Computed values

[r2SCAN] HfCu4Be (R3m): net moment = 0.0 μB/atom